r2SCAN+rVV10 gives Cu2CrS4 (P-42m, #111) a Cu-projected mean phonon frequency of 158 cm-1, a Cr-projected mean phonon frequency of 334 cm-1 and a S-projected mean phonon frequency of 273 cm-1.
r2SCAN+rVV10 gives ordered Mg0.2Cd0.8S (R3m, #160) a Mg-projected mean phonon frequency of 252 cm-1, a Cd-projected mean phonon frequency of 100 cm-1 and a S-projected mean phonon frequency of 249 cm-1.
DFT-r2SCAN predicts that La2W3O12 (lanthanum(III) tungstate) (C2/c, #15) has a La-projected mean phonon frequency of 133 cm-1, a W-projected mean phonon frequency of 194 cm-1 and an O-projected mean phonon frequency of 451 cm-1.
r2SCAN+rVV10 gives BaLaTe4 (C2/m, #12) a Ba-projected mean phonon frequency of 81 cm-1, a La-projected mean phonon frequency of 101 cm-1 and a Te-projected mean phonon frequency of 86 cm-1.
DFT-r2SCAN predicts that RuAsP (P2/m) has a Ru-projected mean phonon frequency of 216 cm-1, an As-projected mean phonon frequency of 226 cm-1 and a P-projected mean phonon frequency of 318 cm-1.
r2SCAN+rVV10 predicts that ordered MgSe0.75S0.25 (Pmn2_1, #31) has a Mg-projected mean phonon frequency of 252 cm-1, a Se-projected mean phonon frequency of 136 cm-1 and a S-projected mean phonon frequency of 236 cm-1.
DFT-r2SCAN gives Na2HPO3 (sodium phosphite) (P2_1/c, #14) a Na-projected mean phonon frequency of 188 cm-1, a H-projected mean phonon frequency of 1437 cm-1, a P-projected mean phonon frequency of 582 cm-1 and an O-projected mean phonon frequency of 463 cm-1.
r2SCAN+rVV10 gives rocksalt lanthanum arsenide an average phonon frequency ⟨ω⟩ of 124 cm-1, a θD (from mean phonon frequency) of 238 K, a largest phonon band gap of 0 cm-1, a zero-point vibrational energy of 23.1 meV per atom and a mass-specific isochoric heat capacity at 298 K of 0.226 J/g·K.
DFT-r2SCAN gives Sr2Cu2S3 (C2/m, #12) a Sr-projected mean phonon frequency of 120 cm-1, a Cu-projected mean phonon frequency of 115 cm-1 and a S-projected mean phonon frequency of 228 cm-1.
DFT-r2SCAN gives KZnB3O6 (P-1, #2) a K-projected mean phonon frequency of 130 cm-1, a Zn-projected mean phonon frequency of 189 cm-1, a B-projected mean phonon frequency of 898 cm-1 and an O-projected mean phonon frequency of 545 cm-1.
DFT-r2SCAN gives RuIrF6 (R-3, #148) a Ru-projected mean phonon frequency of 250 cm-1, an Ir-projected mean phonon frequency of 183 cm-1 and a F-projected mean phonon frequency of 352 cm-1.
DFT-r2SCAN predicts that CaAu2O4 (I4_1/a, #88) has a Ca-projected mean phonon frequency of 191 cm-1, an Au-projected mean phonon frequency of 161 cm-1 and an O-projected mean phonon frequency of 462 cm-1.
DFT-r2SCAN predicts that ZnO (zinc oxide) (P6_3mc, #186) has a Zn-projected mean phonon frequency of 185 cm-1 and an O-projected mean phonon frequency of 453 cm-1.
DFT-r2SCAN predicts that B2 RuAl (Pm-3m) has a Ru-projected mean phonon frequency of 176 cm-1 and an Al-projected mean phonon frequency of 302 cm-1.
DFT-r2SCAN predicts that LaAcO2Te (I4mm, #107) has a La-projected mean phonon frequency of 130 cm-1, an Ac-projected mean phonon frequency of 103 cm-1, an O-projected mean phonon frequency of 357 cm-1 and a Te-projected mean phonon frequency of 82 cm-1.
r2SCAN+rVV10 gives MgPSe2S (C2/m) a Mg-projected mean phonon frequency of 219 cm-1, a P-projected mean phonon frequency of 398 cm-1, a Se-projected mean phonon frequency of 142 cm-1 and a S-projected mean phonon frequency of 248 cm-1.